Formula  Symmetry  System  Functional  Remark  Result  measured
SrO6Br2  Cc  -  DD-RSH-CAM  -  calculated widest gap near the Fermi level 8.031 eV; calculated gap between filled and empty levels 8.031 eV  -
Ga3Al3PAs5  P1  silicon substituting for arsenic (site 2 of 5), 1 in every 10 substituted  DFT-r2SCAN  -  calculated widest gap near the Fermi level 1.337 eV; calculated gap between filled and empty levels 0.000 eV  -
Y4Al2O9  P21/c  neutral Y vacancy (site 4 of 4), 60-atom cell  DFT-HSE06  -  calculated widest gap near the Fermi level 3.490 eV; calculated gap between filled and empty levels 1.826 eV; net spin moment of the cell 3 μB; largest spin moment on one atom 0.857 μB  -
Zn4Se3Te  Pmm2  antimony substituting for tellurium, 1 in every 4 substituted  HSE06+D3(BJ)  -  calculated widest gap near the Fermi level 1.294 eV; calculated gap between filled and empty levels 0.000 eV  -
thortveitite-type In2Ge2O7  C2/m  Ta substituting for Ge, 1 in 8  DFT-HSE06  -  calculated widest gap near the Fermi level 3.614 eV; calculated gap between filled and empty levels 0.000 eV  undoped In2Ge2O7 (C2/m): band gap = 4.43 eV
KNa2Cu3P2  R-3m  zinc substituting for copper, 1 in every 12 substituted  DFT (LDA)  -  calculated widest gap near the Fermi level 0.464 eV; calculated gap between filled and empty levels 0.000 eV  -
Sn3F8  P2_1/c  germanium substituting for tin (6-fold site), 1 in every 12 substituted  DFT-HSE06  -  calculated widest gap near the Fermi level 4.545 eV; calculated gap between filled and empty levels 4.545 eV  -
MgMnVP2O8F2  P-1  neutral vanadium self-interstitial, 30-atom supercell  DFT-HSE06  doubtful  calculated widest gap near the Fermi level 1.681 eV  -
BaPd2S4  P2_1/m  -  DFT-r2SCAN  -  calculated widest gap near the Fermi level 1.072 eV; calculated gap between filled and empty levels 1.072 eV  -
chalcopyrite CuAlS2  -  silver substituting for aluminum, 1 in every 10 substituted  DFT-HSE06  -  calculated widest gap near the Fermi level 2.857 eV; calculated gap between filled and empty levels 0.000 eV  undoped CuAlS2 (chalcopyrite, I-42d): band gap = 3.5 eV (298 K)
Mg2Cd3SSe4  Imm2  neutral vacancy on the cadmium sublattice (next to 1 S and 3 Se), 30-atom supercell  r2SCAN+rVV10  -  calculated widest gap near the Fermi level 1.627 eV; calculated gap between filled and empty levels 0.000 eV  -
NaTaOCl4  -  2D slab  HSEsol  -  calculated widest gap near the Fermi level 4.079 eV; calculated gap between filled and empty levels 4.079 eV  -
Rb3LaCl6  R-3  neutral vacancy on the rubidium sublattice (site 1 of 2), 30-atom supercell  HSE12s  -  calculated widest gap near the Fermi level 6.392 eV; calculated gap between filled and empty levels 0.086 eV; net spin moment of the cell 1 μB; largest spin moment on one atom 0.124 μB  -
BeZnSe2  Pna2_1  -  evGW0@r2SCAN  -  calculated widest gap near the Fermi level 4.067 eV; calculated gap between filled and empty levels 4.067 eV  -
LuO2  C2/m  titanium substituting for lutetium, 1 in every 8 substituted  CAM-B3LYP  -  calculated widest gap near the Fermi level 1.826 eV; calculated gap between filled and empty levels 0.000 eV; net spin moment of the cell 1 μB; largest spin moment on one atom 0.242 μB  -
CuHg2BS4  I-4  zinc substituting for mercury (site 1 of 2), 1 in every 8 substituted  HISS+SOC  -  calculated widest gap near the Fermi level 2.055 eV; calculated gap between filled and empty levels 2.055 eV  -